DFT results

SevenNet-0+D3(BJ) (machine-learned potential) gives Ga2BiLaO6 in R3, No. 146 a modulus of rigidity (Hill average) of 65.02 GPa, an E_Hill of 168.9 GPa, a C11 of 259.1 GPa, a C12 of 128.7 GPa, a C13 of 77.57 GPa and a C33 of 197.9 GPa.
LDA gives Sn2Li7 in Cmmm, No. 65 (under uniaxial strain of +1.5% in the [010] direction, other dimensions fixed) a density of states within about 0.4 eV of the Fermi energy of 0.168 states/eV per atom.
PBEsol gives Al5Ta3 in Pmmm, No. 47 a density of states within about 0.2 eV of the Fermi energy of 0.509 states/eV per atom.
PBE+D3(BJ) gives ordered SnS0.5SeTe0.5 in P3m1, No. 156 (-1% (0001) biaxial strain) a cell parameter a of 3.816 Å, a unit-cell parameter c of 12.13 Å, a crystal density of 6.027 g/cm^3, a mean nearest-neighbour distance of 2.729 Å, a shortest S nearest-neighbour distance of 2.632 Å and a longest S–neighbour distance in the first coordination sphere of 2.632 Å.
r2SCAN gives ordered TiCoGe0.5Si0.5 in P-6, No. 174 (+3% uniaxial strain parallel to [0001]) a calculated band gap of 0.00 eV.
HSE06@PBE gives Ge2NBr in Pmn21, No. 31 (using the Ge2NCl cell parameters) a calculated band gap of 0.88 eV.
PBE0@PBE gives an isolated sheet of AuHO2 (uniaxial ε = +1.5% along the shortest lattice translation) (remark: doubtful) a CBM depth below vacuum of 4.36 eV.
PBEsol gives ordered Ta0.5Nb0.5C in P-3m1, No. 164 (using the TaMoC2 cell parameters) (remark: without LO-TO splitting) a highest phonon wavenumber at q = 0 (without LO–TO splitting) of 644 cm^-1.
rev-vdW-DF2 gives Ge2BiGaTe5 in P3m1 (-4.5% biaxial strain in the (0001) plane, other dimensions held) an E_strain of 37.36 meV atom⁻¹ and an avg. in-plane stress (+ = tension) of -4.800 GPa.
PBEsol predicts that Na6PBi in P-6m2, No. 187 has an E_form of -0.33 eV per atom.
PBEsol predicts that Al2Cu3Ni3 in P-4m2, No. 115 (-1.5% (110) biaxial strain) has a density of states within about 0.2 eV of the Fermi energy of 0.346 states/eV per atom, an E_strain of 5.256 meV atom⁻¹ and an avg. in-plane stress (+ = tension) of -4.876 GPa.
PBE gives ZnCo3N in Pm-3m, No. 221 (nonmagnetic calculation) a density of states within about 0.4 eV of the Fermi energy of 1.249 states/eV per atom and a ΔE vs. the FM-initialized calculation of 39.13 meV per Co atom.